Simulation summary

[EAM (force field)] Mg3Cu5 (C222, No. 21), uniaxial [001] strain of -1%: energy difference ΔE with respect to the unstrained lattice = 0.252 meV atom⁻¹, uniaxial stress σ (positive in tension) = -0.537 GPa
[DFT-PBEsol] α-CaF2, -1% isotropic strain within the (001) plane: energy difference ΔE with respect to the unstrained lattice = 2.040 meV atom⁻¹, direction-averaged in-plane stress σip (positive for tension) = -1.916 GPa
[EAM (force field)] Co3Pd5Ni2 (P3m1), -1.5% uniaxial strain along [11-20]: energy difference ΔE with respect to the unstrained lattice = 1.583 meV atom⁻¹, uniaxial stress σ (positive in tension) = -2.636 GPa
[DFT-PBEsol] ordered Zr0.5Ti0.5O2 (Cm, No. 8), (010) plane strained biaxially by +2.4%, remaining dimensions unchanged: energy difference ΔE with respect to the unstrained lattice = 17.53 meV atom⁻¹, direction-averaged in-plane stress σip (positive for tension) = 8.444 GPa
[rev-vdW-DF2] cubic BaMoO3, -1% isotropic strain within the (110) plane: energy difference ΔE with respect to the unstrained lattice = 2.903 meV atom⁻¹, direction-averaged in-plane stress σip (positive for tension) = -3.394 GPa
[GFN1-xTB (tight binding)] ordered AlSb0.25As0.75 (P-43m, No. 215), (001) plane strained biaxially by +1.5%, remaining dimensions unchanged: energy difference ΔE with respect to the unstrained lattice = 4.486 meV atom⁻¹, direction-averaged in-plane stress σip (positive for tension) = 2.034 GPa
[PET-OMat-S (machine-learned potential)] ordered Cd0.5Zn0.5S0.75Se0.25 (P3m1, No. 156), +3.6% [1-100] uniaxial strain, lateral dimensions fixed: energy difference ΔE with respect to the unstrained lattice = 7.575 meV atom⁻¹, uniaxial stress σ (positive in tension) = 2.721 GPa
[DFT-PBE] Pb3CdSeTe3 (Pmmm, No. 47), uniaxial [010] strain of -3.6% (remark: doubtful): energy difference ΔE with respect to the unstrained lattice = 15.92 meV atom⁻¹
[RPBE] rock-salt InN (Fm-3m), +2.4% biaxial strain in the (001) plane, other dimensions held: energy difference ΔE with respect to the unstrained lattice = 14.37 meV atom⁻¹, direction-averaged in-plane stress σip (positive for tension) = 6.438 GPa
[PET-OMat-S (machine-learned potential)] TaAg3 (Pm-3m, No. 221), +3% [111] uniaxial strain, lateral dimensions fixed: energy difference ΔE with respect to the unstrained lattice = 8.104 meV atom⁻¹, uniaxial stress σ (positive in tension) = 4.440 GPa
[PET-OMAD-S (machine-learned potential)] ordered HfSn0.5Si0.5O4 (I-4m2, No. 119), -3% isotropic strain within the (110) plane: energy difference ΔE with respect to the unstrained lattice = 20.49 meV atom⁻¹, direction-averaged in-plane stress σip (positive for tension) = -9.366 GPa
[MACE-MPA-0 (machine-learned potential)] ordered In0.5Ga0.5AlO3 (R3, No. 146), uniaxial [1-100] strain of +3%: energy difference ΔE with respect to the unstrained lattice = 7.075 meV atom⁻¹, uniaxial stress σ (positive in tension) = 7.375 GPa
[DFT-PBE] HfTe2, two-dimensional structure, +2% in-plane biaxial strain: energy difference ΔE with respect to the unstrained lattice = 6.244 meV atom⁻¹, average in-plane stress σ2D (+ tensile, − compressive) = 1.086 N/m
[MACE-MPA-0 (machine-learned potential)] ordered Si0.5Ge0.25Sn0.25 (P-4m2, No. 115), -0.75% isotropic strain within the (001) plane: energy difference ΔE with respect to the unstrained lattice = 0.799 meV atom⁻¹, direction-averaged in-plane stress σip (positive for tension) = -0.699 GPa
[PET-MAD-S 1.6 (machine-learned potential)] PbZrO3 (P4mm, No. 99), -2.25% isotropic strain within the (001) plane: energy difference ΔE with respect to the unstrained lattice = 10.41 meV atom⁻¹, direction-averaged in-plane stress σip (positive for tension) = -4.860 GPa
[SevenNet-l3i5 (machine-learned potential)] ordered Sn0.5Ge0.5Se0.5Te0.5 (P4mm, No. 99), uniaxial [100] strain of +3%: energy difference ΔE with respect to the unstrained lattice = 1.399 meV atom⁻¹, uniaxial stress σ (positive in tension) = 0.498 GPa
[GFN1-xTB (tight binding)] ordered CoNiGe0.5Si1.5 (Pm, No. 6), +2.4% isotropic strain within the (001) plane: energy difference ΔE with respect to the unstrained lattice = 8.841 meV atom⁻¹, direction-averaged in-plane stress σip (positive for tension) = 3.826 GPa
[GFN1-xTB (tight binding)] ordered Hf0.25Ti1.75N (Imm2, No. 44), shear strain of +0.75% between the [010] and [001] directions: energy difference ΔE with respect to the unstrained lattice = -50.96 meV atom⁻¹, shear stress = -6.971 GPa
[CHGNet 0.3.0+D3(BJ) (machine-learned potential)] ordered Hg0.5Mg0.5Se0.5Te0.5 (R3m, No. 160), shear strain of +4.5% between the [11-20] and [0001] directions (remark: doubtful: it relaxed to a cell whose proportions differ from the given one's by over 8%): energy difference ΔE with respect to the unstrained lattice = -1.978 meV atom⁻¹, shear stress = -0.134 GPa
[PET-MAD-S 1.6 (machine-learned potential)] TaNbN2 (P-6m2), -1.5% biaxial strain in the (0001) plane: energy difference ΔE with respect to the unstrained lattice = 10.37 meV atom⁻¹, direction-averaged in-plane stress σip (positive for tension) = -10.63 GPa
[DFT-PBEsol] Ba2PCl (R-3m, No. 166), +1.6% [11-20] uniaxial strain, lateral dimensions fixed: energy difference ΔE with respect to the unstrained lattice = 1.432 meV atom⁻¹, uniaxial stress σ (positive in tension) = 0.926 GPa
[DFT-PBEsol] ScCu3In2O6 (C2/m, No. 12), -0.8% isotropic strain within the (001) plane: energy difference ΔE with respect to the unstrained lattice = 1.160 meV atom⁻¹, direction-averaged in-plane stress σip (positive for tension) = -1.499 GPa
[DFT-PBEsol] Mg3PAs (Pmm2, No. 25), +3% isotropic strain within the (001) plane: energy difference ΔE with respect to the unstrained lattice = 13.72 meV atom⁻¹, direction-averaged in-plane stress σip (positive for tension) = 3.106 GPa
[DFT-PBEsol] delafossite CuInO2, +2.25% isotropic strain within the (11-20) plane: energy difference ΔE with respect to the unstrained lattice = 11.30 meV atom⁻¹, direction-averaged in-plane stress σip (positive for tension) = 5.813 GPa
[MACE-MPA-0 (machine-learned potential)] ZnSiO3 (Imm2), -2.4% biaxial strain in the (100) plane: energy difference ΔE with respect to the unstrained lattice = 14.52 meV atom⁻¹, direction-averaged in-plane stress σip (positive for tension) = -11.10 GPa
[MEAM (force field)] Mn2Co3Ni3 (P-4m2, No. 115), +2% [001] uniaxial strain, lateral dimensions fixed: energy difference ΔE with respect to the unstrained lattice = 3.394 meV atom⁻¹, uniaxial stress σ (positive in tension) = 4.751 GPa
[PET-OMAD-S (machine-learned potential)] Sn4GeSi7 (Pm, No. 6), -3% isotropic strain within the (001) plane: energy difference ΔE with respect to the unstrained lattice = 19.50 meV atom⁻¹, direction-averaged in-plane stress σip (positive for tension) = -4.411 GPa
[PET-OMAD-S (machine-learned potential)] Mo3P (I-42m), -0.5% biaxial strain in the (001) plane: energy difference ΔE with respect to the unstrained lattice = 0.865 meV atom⁻¹, direction-averaged in-plane stress σip (positive for tension) = -1.960 GPa
[PET-MAD-S 1.6 (machine-learned potential)] LiAgCl2 (R-3m, No. 166), uniaxial [0001] strain of -2%: energy difference ΔE with respect to the unstrained lattice = 0.962 meV atom⁻¹, uniaxial stress σ (positive in tension) = -0.798 GPa
[MACE-MPA-0 (machine-learned potential)] Zr2TiSiO8 (Cmmm, No. 65), uniaxial [100] strain of -3%: energy difference ΔE with respect to the unstrained lattice = 10.07 meV atom⁻¹, uniaxial stress σ (positive in tension) = -9.581 GPa
[SevenNet-l3i5+D3(BJ) (machine-learned potential)] InTeI, two-dimensional structure, uniaxial Δa/a0 = +0.75%, with a the shortest lattice vector: energy difference ΔE with respect to the unstrained lattice = 0.100 meV atom⁻¹, uniaxial stress (tension positive) = 0.080 N/m
[DFT (LDA)] 1T-PtS2 (P-3m1), -3.6% biaxial strain in the (0001) plane (remark: doubtful: it relaxed to a cell whose proportions differ from the given one's by over 8%): energy difference ΔE with respect to the unstrained lattice = 37.05 meV atom⁻¹, direction-averaged in-plane stress σip (positive for tension) = -9.415 GPa